Calculated properties

NbTaS3Se (space group Pm) by r²SCAN -> calculated bandgap 0.00 eV
ordered Hf0.5Zr0.5C (space group P4/mmm), (110) facet, d_slab = 9.3 Å by LDA -> calculated bandgap 0.00 eV